Computed values

## HF(ads) → F(ads) + H(ads) on Mo(110) at 11.6 nm⁻² C precoverage, cell cross-section 1.12 nm^2
optB88-vdW//rev-vdW-DF2 results
remark: the same calculation in rev-vdW-DF2 missed its lab check on clean surfaces' barriers; the layer has a lower arrangement that the search missed; the surface itself rearranges; counts from the reactant's rearranged layer; the search may have missed a lower arrangement of the layer; may include a further rebuilding of the surface; any barrier to entering the layer is left out
apparent activation energy relative to the gas-phase reactant: -0.11 eV

## dissociation of Ru(C6H6)(chd)* into Ru(C6H6)* and chd* on Ru(0001), chd: 1,3-cyclohexadiene
RPBE//rev-vdW-DF2 results
remark: the path may rise further; only an estimate, as no saddle converged
apparent activation energy relative to the gas-phase reactant: 1.90 eV

## reaction Al(hfac)(CH3)2* → Al(hfac)(CH3)* + CH3* on Rh(111), hfac: hexafluoroacetylacetonate
rev-vdW-DF2 results
remark: this method missed its lab check; the barrier may be far too high, as the path may not begin at the reactant's lowest pose; the path may not begin at the reactant's pose
apparent activation energy relative to the gas-phase reactant: -2.23 eV